DFT results

| compound | space group | method | remark | energy of mixing ΔE_mix (reference states: SnGe3Se3Te and SnGe3Se3S, both in space group Amm2) [meV atom⁻¹] |
|---|---|---|---|---|
| ordered Sn0.25Ge0.75Se0.75Te0.125S0.125 | Imm2, #44 | PET-OMat-S (machine-learned potential) | doubtful: the cell and its end members may not have kept one structure | 4.888 |